{"compound": "TiCl2 adsorbed on Si-terminated C54 TiSi2(111) with 13.2 × 10¹⁴ atoms/cm² of predeposited Si", "system": "in-plane cell area 1.36 nm²", "method": "rev-vdW-DF2", "remark": "the search may have missed a lower arrangement of the layer", "nearest surface Si distance from adsorbate Ti [Å]": 2.49, "longest Ti–Cl bond in the adsorbed species [Å]": 2.24}